| compound | symmetry | case | method | remark | surface energy [J m⁻²] |
|---|---|---|---|---|---|
| SrAuBiSe3 | P21/m | (110) surface, 10.8 Å film | PBEsol | - | 0.6 |
| Y3As2Bi | P-3m1 | (10-10) surface, 10.7 Å film | WC | doubtful: it includes the strain energy of another functional's geometry | 1.6 |
| intermetallic Ti6WAl5(010) | Cmmm | 18.5 Å thick film | SevenNet-0 (machine-learned potential) | - | 1.7 |
| uranium diarsenide(010) | Pnma | 3.8 Å thick film | CHGNet 0.3.0 (machine-learned potential) | - | 0.7 |
| HfTa2N | P4/nmm | (100) surface, 9.8 Å film | HSE06 | doubtful: it includes the strain energy of another functional's geometry | 2.7 |
| intermetallic PtCu8(001) | I4/mmm | 3.6 Å thick film | HSE06 | doubtful: it includes the strain energy of another functional's geometry | 1.5 |
| Sr6Sb3O2 | I4/mmm | (101) surface, 4.9 Å film | PBEsol | - | 0.5 |
| LaMn2GeSi | I4mm | (100) surface, 6.0 Å film | PBEsol | - | 1.8 |
| Mg6SSe5 | C2/m | (010) surface, 17.2 Å film | MACE-MPA-0 (machine-learned potential) | - | 0.5 |
| Ti5As2S | Pbam | (010) surface, 15.1 Å film | rMS-RPBEl | doubtful: it includes the strain energy of another functional's geometry | 1.9 |
| B8 baria(10-10) | - | 6.5 Å thick film | rigid-ion Morse (force field) | - | 0.8 |
| intermetallic MnAu2Ag6(001) | C2/m | 6.0 Å thick film | PBEsol | - | 1.1 |
| Cd2ZnTe3 (cadmium zinc telluride) | C2 | (100) slab, 20.2 Å thick film | bond-order (force field) | - | 0.6 |
| Sr6Pt2Au | P-31m | (11-20) surface, 3.7 Å film | HSE06 | doubtful: it includes the strain energy of another functional's geometry | 0.6 |
| MgAu6Zn5 | Immm | (001) surface, 6.6 Å film | SevenNet-l3i5 (machine-learned potential) | - | 0.7 |
| CsLi2BiBr6 | R-3 | (11-20) surface, 10.4 Å film | HISS | doubtful: it includes the strain energy of another functional's geometry | 0.2 |
| CoCrP2 | P21/m | (001) surface, 11.6 Å film | PBEsol | - | 2.2 |
| Y2Sb (yttrium antimonide) | P4/nmm | (100) slab, 11.0 Å thick film | LDA | doubtful: it includes the strain energy of another functional's geometry | 1.2 |
| RuPd2NiGe2 (ruthenium palladium nickel germanide) | P4_2/nmc | (100) slab, 5.5 Å thick film | PET-OMat-S (machine-learned potential) | - | 1.4 |
| In4AlAs3Sb2(11-20) | R3m | 4.4 Å thick film | optPBE-vdW | doubtful: it includes the strain energy of another functional's geometry | 0.4 |
| HfSn2SiO8(010) | Immm | 9.8 Å thick film | PBEsol | - | 1.0 |
| Sc6In2O (scandium indium oxide) | Fm-3m | (111) slab, 5.1 Å thick film | r2SCAN+D3(BJ) | - | 1.5 |
| Ta3NbC | C2/m | (110) surface, 9.4 Å film | PBEsol | - | 3.4 |
| Rh2Sn | Pnma | (001) surface, 8.0 Å film | SOGGA | doubtful: it includes the strain energy of another functional's geometry | 2.0 |